When O_i in the interface region of Al2O3 on As-terminated In0.5Ga0.5As(001) (0.2 Å into the In0.5Ga0.5As from interface 1, the upper As-terminated (001) face of In0.5Ga0.5As against Al2O3, bonded to 1 Al + 1 As at charge +2, bonded to 1 Al + 1 As at charge 0) is calculated with HSE06 hybrid DFT (remark: one site in one model; this method missed its lab check), the Fermi contact coupling of 75As at the atom carrying the most spin, charge state +1 is 29.2 MHz.